{"formula": "Ba2Fe3CuGa10", "sg": "Cm, No. 8", "xc": "r2SCAN", "remark": "doubtful: it includes the strain energy of another functional's geometry", "ΔE_mix vs. Immm BaFe2Ga5 and Immm BaCu2Ga5 [meV per atom]": -5.015}